Cd$_4$MnPd$_5$ (P4/mmm, tetragonal) (ferromagnetically ordered) was studied in HSE06 hybrid DFT, where its formation energy equals -0.60 eV/atom.
V$_2$Al$_5$Fe (P-4m2, tetragonal) was studied in GGA-PBEsol (remark: not the ground state), where its volume equals 13.9 Å³/atom.
Within PBEsol+DMFT, Mn$_2$CrS$_6$ (C2/m, monoclinic) is found to have a largest lasting moment of a d shell in the paramagnet of 2.841 μB and a largest instantaneous moment of a d shell of 3.130 μB.
MgPb$_3$Se$_2$Te$_2$ (Cmm2, orthorhombic) was studied in HSE06 hybrid DFT, where its calculated smallest direct gap equals 1.053 eV.
Rb2LiMnH6 (P-3m1) was studied in MS-B86bl, where its volume equals 16.0 Å³/atom.
Pt$_2$In (P6$_3$/mmc, hexagonal) (pressurized to 10 GPa) was studied in GGA-PBEsol, where its density of states within about 0.2 eV of the Fermi level equals 0.289 states/eV per atom.
Within r2SCAN meta-GGA, ordered Mg$_{0.8}$Hg$_{0.2}$Se (R-3m, rhombohedral) (at the lattice parameters of Mg$_4$HgS$_5$) is found to have a mean distance to the nearest neighbour of 2.622 Å and a mean distance from the Se site to its 6 nearest neighbours of 2.637 Å.
CaZn5O6 (P3m1) was studied in MACE-MPA-0 (machine-learned potential), where its lowest optical phonon at the zone centre (negative if imaginary) equals 29.54 cm⁻¹.